AuAlBr5 (space group C2/c); r²SCAN+rVV10; permittivity at 633 nm (ε1) 2.6; permittivity at 633 nm (ε2) 0.92